Computed values

DFT-PBE run on AlIn2P2As in Cm finished: electron effective mass m* = 0.07 m_e
DFT-PBEsol run on cubic MgCa3Se4 in Pm-3m finished: electron effective mass m* = 0.17 m_e
AM05 run on rhombohedral ScAlO3 (scandium orthoaluminate) in R-3c finished: electron effective mass m* = 2.00 m_e
DFT-PBEsol run on chalcopyrite silver gallium diselenide (remark: doubtful: the gap is so narrow that the bands may be inverted) finished: electron effective mass m* = 0.04 m_e
optB88-vdW run on Mo2S3Se in P21/m (remark: doubtful) finished: electron effective mass m* = 0.64 m_e
DFT (LDA) run on monoclinic AlIn2PAs2 in Cm finished: electron effective mass m* = 0.05 m_e
optB88-vdW run on monoclinic As2PN5 in Cm finished: electron effective mass m* = 0.33 m_e
DFT-PBEsol run on YAlO3 in R-3 (remark: doubtful) finished: electron effective mass m* = 0.63 m_e